Calculated properties

Q: What does Ziman's formula (on r2SCAN's electron-phonon coupling, with PBEsol's spin-orbit correction) give for CuSbSe [Pmn2_1]?
A: The relative increase in electron-phonon resistivity with temperature at room temperature in r²SCAN (spin-orbit correction included, if any) is 0.343 % per K.

Task: estimate the Ziman's formula (on r2SCAN's electron-phonon coupling, with PBEsol's spin-orbit correction) result for TaTc [Pm-3m] (spin-orbit: if heavy).
Answer: relative increase in electron-phonon resistivity with temperature at room temperature in r²SCAN (spin-orbit correction included, if any) 0.378 % per K

Task: estimate the Ziman's formula (on r2SCAN's electron-phonon coupling, with PBEsol's spin-orbit correction) result for C11b CuHf2 (spin-orbit: if heavy).
Answer: relative increase in electron-phonon resistivity with temperature at room temperature in r²SCAN (spin-orbit correction included, if any) 0.348 % per K

Q: What does Ziman's formula (on r2SCAN's electron-phonon coupling, with PBEsol's spin-orbit correction) give for Ga5Rh5Sb [P3m1] (spin-orbit: if heavy)?
A: The relative increase in electron-phonon resistivity with temperature at room temperature in r²SCAN (spin-orbit correction included, if any) is 0.354 % per K.

Q: What does Ziman's formula (on r2SCAN's electron-phonon coupling, with PBEsol's spin-orbit correction) give for HfN3Sc2 [P-3m1] (spin-orbit: if heavy)?
A: The relative increase in electron-phonon resistivity with temperature at room temperature in r²SCAN (spin-orbit correction included, if any) is 0.493 % per K.

Task: estimate the Ziman's formula (on r2SCAN's electron-phonon coupling, with PBEsol's spin-orbit correction) result for α-pentatantalum trisilicide (spin-orbit: if heavy).
Answer: relative increase in electron-phonon resistivity with temperature at room temperature in r²SCAN (spin-orbit correction included, if any) 0.373 % per K

Task: estimate the Ziman's formula (on r2SCAN's electron-phonon coupling, with PBEsol's spin-orbit correction) result for Al2Mo7Re4Ru [P4/mmm] (spin-orbit: if heavy).
Answer: relative increase in electron-phonon resistivity with temperature at room temperature in r²SCAN (spin-orbit correction included, if any) 0.372 % per K

Task: estimate the Ziman's formula (on r2SCAN's electron-phonon coupling, with PBEsol's spin-orbit correction) result for rock-salt hafnium nitride [Fm-3m].
Answer: relative increase in electron-phonon resistivity with temperature at room temperature in r²SCAN (spin-orbit correction included, if any) 0.399 % per K

Q: What does Ziman's formula (on r2SCAN's electron-phonon coupling, with PBEsol's spin-orbit correction) give for PtTe [P-3m1] (spin-orbit: if heavy)?
A: The relative increase in electron-phonon resistivity with temperature at room temperature in r²SCAN (spin-orbit correction included, if any) is 0.346 % per K.

Q: What does Ziman's formula (on r2SCAN's electron-phonon coupling, with PBEsol's spin-orbit correction) give for rutile-type iridium oxide?
A: The relative increase in electron-phonon resistivity with temperature at room temperature in r²SCAN (spin-orbit correction included, if any) is 0.562 % per K.

Task: estimate the Ziman's formula (on r2SCAN's electron-phonon coupling, with PBEsol's spin-orbit correction) result for BiS2Sc4 [Cmcm].
Answer: relative increase in electron-phonon resistivity with temperature at room temperature in r²SCAN (spin-orbit correction included, if any) 0.368 % per K

Q: What does Ziman's formula (on r2SCAN's electron-phonon coupling, with PBEsol's spin-orbit correction) give for Al3AuSr [I4mm] (spin-orbit: if heavy)?
A: The relative increase in electron-phonon resistivity with temperature at room temperature in r²SCAN (spin-orbit correction included, if any) is 0.374 % per K.

Task: estimate the Ziman's formula (on r2SCAN's electron-phonon coupling, with PBEsol's spin-orbit correction) result for Ta5As4 [I4/m].
Answer: relative increase in electron-phonon resistivity with temperature at room temperature in r²SCAN (spin-orbit correction included, if any) 0.363 % per K

Q: What does Ziman's formula (on r2SCAN's electron-phonon coupling, with PBEsol's spin-orbit correction) give for As2SeTh3 [Immm] (spin-orbit: if heavy)?
A: The relative increase in electron-phonon resistivity with temperature at room temperature in r²SCAN (spin-orbit correction included, if any) is 0.345 % per K.

Task: estimate the Ziman's formula (on r2SCAN's electron-phonon coupling, with PBEsol's spin-orbit correction) result for S3SbSc4 [P6_3/mmc].
Answer: relative increase in electron-phonon resistivity with temperature at room temperature in r²SCAN (spin-orbit correction included, if any) 0.372 % per K

Q: What does Ziman's formula (on r2SCAN's electron-phonon coupling, with PBEsol's spin-orbit correction) give for Hf2Al5Si [P-4m2] (spin-orbit: if heavy)?
A: The relative increase in electron-phonon resistivity with temperature at room temperature in r²SCAN (spin-orbit correction included, if any) is 0.396 % per K.